Q: What does r2SCAN with HSE06 band edges give for K on Ba's site in BaGa4O7 (Pmn21) (remark: further charges may be stable)?
A: The spectral width of the emission at room temperature (e⁻ capture, initial q = 0) is 0.67 eV.

Task: estimate the r2SCAN meta-GGA result for Ca13Rh2 (1 0 -3) (P-1) (terminated by Ca13Rh2 over Ca13Rh2).
Answer: change in distance of the outermost Rh atoms from the slab midplane on relaxation -0.23 Å

Q: What does r2SCAN meta-GGA give for P2S6Zr (1 0 0) (P4_2/m) (terminated by P over 2 S)?
A: The change in distance of the outermost P atoms from the slab midplane on relaxation is 0.00 Å.

Task: estimate the HSE06 hybrid DFT result for AlCrF6 (01-12) (R-3) (terminated by F over 2 F, from the bulk band edges).
Answer: ionization potential 11.05 eV

Q: What does r2SCAN with HSE06 band edges give for an Al atom occupying a Zr lattice site (Al_{Zr}) in orthorhombic O12P2WZr2 (remark: further charges may be stable)?
A: The N_unpaired (q = 0) is 1 and the N_unpaired (q = -1) is 0.00.

Task: estimate the r2SCAN with HSE06 band edges result for In vacancy in AgZn2InS4 (I-42m) (remark: further charges may be stable).
Answer: (1−/2−) level relative to the valence band maximum 1.38 eV, (1−/2−) level's depth below the conduction band minimum 0.79 eV, (2−/3−) level relative to the valence band maximum 1.83 eV and (2−/3−) level's depth below the conduction band minimum 0.34 eV

Task: estimate the r2SCAN meta-GGA result for the dilute limit of Si doping in AgTi2 (I4/mmm) (remark: it replaces Ag).
Answer: solution energy at the solubility limit 1.37 eV and solute relaxation volume -4.1 Å³ per solute atom

Q: What does r2SCAN with HSE06 band edges give for Li on Ca's site in Ca5Ge3O11 (P-1) (site 2i at 0.07 0.45 0.75, in the growth that favours it most)?
A: The ΔE_f(q = +1) with the Fermi energy at the VBM is 1.29 eV, the ΔE_f(q = 0) with the Fermi energy at the VBM is 1.69 eV and the ΔE_f(q = -1) with the Fermi energy at the VBM is 3.13 eV.

Q: What does r2SCAN meta-GGA give for Mo6NbTa2W3 (0 0 1) (Immm) (terminated by TaWMo2 over NbWMo2)?
A: The change in distance of the outermost Ta atoms from the slab midplane on relaxation is -0.04 Å, the change in distance of the outermost Mo atoms from the slab midplane on relaxation is -0.05 Å and the change in distance of the outermost W atoms from the slab midplane on relaxation is -0.16 Å.

Task: estimate the HSE06 hybrid DFT result for IrSSb (0 0 1) (Pca2_1) (terminated by S over Ir, from the bulk band edges).
Answer: ionization potential 5.58 eV

Q: What does r2SCAN meta-GGA give for the neutral Ge vacancy (V_{Ge}) in ordered TiGe0.25Si0.75 (P2_1/m) (germanium-rich environment)?
A: The unrelaxed formation energy E_f is 2.75 eV.

Task: estimate the r2SCAN meta-GGA result for La4O9Sr3 (2 0 1) (Cc) (terminated by La over 2 O and LaO, from the bulk band edges).
Answer: ionization potential 3.89 eV

Task: estimate the r2SCAN with HSE06 band edges result for a holmium atom occupying a silver lattice site in tetragonal Cu₂AgSbS₄ (I4̄2m) (growth conditions most conducive to defect formation) (remark: further charges may be stable).
Answer: ΔE_f(q = +2) with the Fermi energy at the VBM 1.42 eV, ΔE_f(q = +1) with the Fermi energy at the VBM 2.00 eV and ΔE_f(q = 0) with the Fermi energy at the VBM 2.51 eV

Q: What does HSE06 hybrid DFT give for a Cl atom occupying an O lattice site (Cl_{O}) in cubic O3Y2?
A: The magnetic moment (q = +1) is 0 μB, the magnetic moment (q = 0) is 1 μB and the magnetic moment (q = -1) is 2 μB.

Task: estimate the r2SCAN with HSE06 band edges result for a Cu atom occupying a Mg lattice site (Cu_{Mg}) in α-MgO4S.
Answer: (1+/0) level relative to the valence band maximum 0.97 eV, (1+/0) level's depth below the conduction band minimum 6.82 eV, (0/1−) level relative to the valence band maximum 3.95 eV and (0/1−) level's depth below the conduction band minimum 3.84 eV

Task: estimate the r2SCAN+rVV10 result for Br8Ga2NaPa (P2/m).
Answer: theoretical minimum direct band gap with spin-orbit coupling 0.51 eV

Task: estimate the r2SCAN with HSE06 band edges result for the Hf vacancy (V_{Hf}) in CuHfInS4 (Imma) (remark: further charges may be stable).
Answer: (2−/4−) level relative to the valence band maximum 0.83 eV and (2−/4−) level's depth below the conduction band minimum 0.47 eV

Task: estimate the PBE0 result for C on Si's site next to interstitial O in beta-Si3N4 (P63/m) (remark: some electrons of C_Si–O_i(-6) may be the host's own; C_Si–O_i(-6) may not be converged; C_Si–O_i can rearrange into a lower defect; C_Si(-4) can rearrange into a lower defect; some electrons of C_Si(-4) may be the host's own; C_Si(-4) may not be converged; the host may rearrange around O_i(-2)).
Answer: pairing energy ((C_{Si}-O_{i})^{6-} from C_{Si}^{4-} + O_{i}^{2-}, positive if bound) -1.64 eV

Q: What does r2SCAN meta-GGA give for Hf3O8Si (1 1 0) (P-43m) (terminated by 2 O over 2 Hf, from the bulk band edges)?
A: The ionization potential is 7.10 eV.

Q: What does r2SCAN+rVV10 give for the (100) surface of ZnIn2Se4 (I-4) (ending in Se over Se and ZnIn2)?
A: The change in distance of the outermost Se atoms from the slab midplane on relaxation is 0.10 Å.

Task: estimate the r2SCAN meta-GGA result for a configurationally random alloy of AgIn0.5Ga0.5O2 (R-3m).
Answer: ΔH_f -1.31 eV atom⁻¹

Q: What does r2SCAN meta-GGA give for fluorite-type AuGa2 (1 1 1) (terminated by Ga over Au)?
A: The change in distance of the outermost Ga atoms from the slab midplane on relaxation is -0.06 Å.

Q: What does HSE06 hybrid DFT give for S on a lattice site adjacent to S on a lattice site (S_{Ge}–S_{Ge}) in diamond-cubic Ge (Fd-3m)?
A: The magnetic moment (q = +2) is 0 μB.

Q: What does HSE06 hybrid DFT give for an In atom occupying a Ga lattice site adjacent to the Ga vacancy (In_{Ga}–V_{Ga}) in alpha-GaN (remark: In_Ga–v_Ga(+1) can rearrange into a lower defect; In_Ga–v_Ga can rearrange into a lower defect; another spin is within 0.1 eV)?
A: The magnetic moment (q = +1) is 0 μB.

Task: estimate the r2SCAN meta-GGA result for O migration by the interstitial mechanism in ZnS (F-43m) (zinc-blende, charge -2).
Answer: E_m (3D) 1.76 eV

Q: What does HSE06 hybrid DFT give for a vanadium atom occupying an In lattice site in perovskite BiInO3 (Pna2_1)?
A: The (1−/3−) level relative to the valence band maximum is 3.76 eV, the (1−/3−) level's depth below the conduction band minimum is 0.41 eV, the (3−/4−) level relative to the valence band maximum is 4.03 eV and the (3−/4−) level's depth below the conduction band minimum is 0.15 eV.

Q: What does HSE06 hybrid DFT give for CuLuS2 (20-21) (P3m1) (terminated by S over Lu, from the bulk band edges)?
A: The EA is 3.42 eV.

Q: What does r2SCAN meta-GGA give for L12 Ni3Pd (1 1 0) (terminated by half a plane of Ni over NiPd)?
A: The change in distance of the outermost Ni atoms from the slab midplane on relaxation is -0.21 Å.

Task: estimate the r2SCAN+rVV10 with HSE06 band edges result for the S vacancy (V_{S}) in Ag2CdSSe3Si (Cm).
Answer: (2+/0) level relative to the valence band maximum 0.03 eV, (2+/0) level's depth below the conduction band minimum 1.49 eV, (0/1−) level relative to the valence band maximum 1.26 eV and (0/1−) level's depth below the conduction band minimum 0.25 eV

Task: estimate the r2SCAN with HSE06 band edges result for a Li atom occupying a Be lattice site (Li_{Be}) in BeMgP4Sn2 (I-4) (at the chemical potential limit most favorable to the defect).
Answer: formation energy with the Fermi level at midgap 0.66 eV

Q: What does r2SCAN meta-GGA give for PdY6Zn5 (0 1 1) (Immm) (terminated by half a plane of Pd over Y)?
A: The change in distance of the outermost Pd atoms from the slab midplane on relaxation is -0.51 Å.

Q: What does r2SCAN meta-GGA give for HgO2Rb2 (1 0 1) (I4/mmm) (terminated by Rb over O, from the bulk band edges)?
A: The EA is 0.70 eV.